Within DFT-r2SCAN, Mg$_{4}$K$_{2}$Cs$_{2}$Sb$_{3}$As in I4mm is found to have a formation energy of -0.75 eV per atom.
Within DFT-HSE06, Ba3GeO5 in P-43m is found to have a calculated minimum direct energy gap of 3.828 eV, a polycrystalline shear modulus in the Voigt-Reuss-Hill approximation of 25.48 GPa, an aggregate Young's modulus Y (VRH) of 68.83 GPa, a C11 of 100.7 GPa, a C12 of 64.85 GPa and a C44 of 32.28 GPa.
intermetallic Sr$_{4}$Ag$_{3}$Sn in Pmm2 was studied in DFT-HSE06 (remark: doubtful: it includes the strain energy of another functional's geometry), where its formation energy equals -0.35 eV per atom.
Within DFT-HSE06, HfTiO4 in Cmmm is found to have a Debye temperature (elastic) of 607.8 K.
Ge2SeTe in Pmn21 (+2.4% biaxial strain in the (010) plane) was studied in rev-vdW-DF2, where its mean atomic volume equals 27.0 Å³ per atom.
Within DFT-r2SCAN, SnGe$_{2}$STe$_{2}$ in P$\bar{3}$m1 (at 3 gigapascals) is found to have a relative volume variation of -4.918 %.
A 2D sheet of GaB$_{3}$N$_{2}$P$_{2}$ (-2% in-plane uniaxial strain perpendicular to the shortest lattice vector) was studied in HSEsol (remark: doubtful: the cell may not be fully relaxed), where its calculated minimum direct energy gap equals 3.114 eV.
Within MACE-MPA-0 (machine-learned potential), intermetallic YPtSn in F$\bar{4}$3m is found to have a formation energy of -1.04 eV per atom.
MgAgCd$_{2}$Te$_{4}$ (magnesium silver cadmium telluride) in Ama2 was studied in vdW-DF-cx (remark: doubtful: it includes the strain energy of another functional's geometry), where its formation energy equals -0.30 eV per atom.
Within DFT-HSE06, intermetallic VRh in P4/mmm is found to have a D(E) averaged from about 0.2 eV below to about 0.2 eV above E$_{F}$ of 0.657 states/eV per atom and a ⟨v$_{F}$⟩ of 7.405 10⁵ m/s.
Within PET-OMAD-S (machine-learned potential), Ag2Ta2Se5S in Cm (+1% uniaxial strain along [010]) is found to have a mean atomic volume of 20.2 Å³ per atom.
Within optB88-vdW, C6H10Cl4N4Pd in P-1 is found to have a calculated minimum direct energy gap of 1.848 eV.